First-principles data

NiTe (nickel(II) telluride), two-dimensional structure, 2L, θ = 180°, Te aligned over a deeper Te atom | r²SCAN | vacuum work function: 4.74 eV